Calculated properties

r2SCAN run on ruthenium monosilicide (space group Pm-3m), C interstitial defect finished: relaxation volume (216-site supercell) = 11.5 Å³, distance from the defect atom to the nearest Si atom = 1.79 Å, Bader charge of the C defect atom = -2.06 e
rev-vdW-DF2 run on elementary step HCOOH* → HCOO* + H* on O-covered Mo(110) with 6.2 preadsorbed O atoms per nm², 1.12 nm² cell (remark: not checked against measurements; the layer rearranges into a higher form than its reference, and a lower one may exist) finished: reaction energy (each species adsorbed separately) = -1.07 eV